Q: What does r²SCAN give for La2HgSb4 in P-4m2, tetragonal?
A: The net magnetic moment μ is 0.0 μB/atom.

Task: estimate the HSE06+D3 result for B2Se2S in Cmcm, orthorhombic.
Answer: computed band gap 2.0 eV

Task: estimate the HSE result for LaHBr2 in P63/mmc.
Answer: computed Eg^dir 4.89 eV

Q: What does r²SCAN give for LuMgGa in P-62m, hexagonal?
A: The B0 is 68 GPa.